DFT results

An atomically thin sheet of HfPtSe3Te (isotropic in-plane strain of +0.8%) was studied in PBEsol (remark: doubtful), where its electronic DOS in a window of about ±0.2 eV centered on the Fermi energy equals 0.144 states/eV per atom.